| crystal | space group | theory | theoretical minimum direct band gap (G0W0+SOC) [eV] | smallest vertical gap minus band gap by single-shot GW including spin-orbit effects [eV] |
|---|---|---|---|---|
| In3AsS3 | R3m | G0W0 from r2SCAN (with r2SCAN's spin-orbit coupling added) | 0.66 | 0.00 |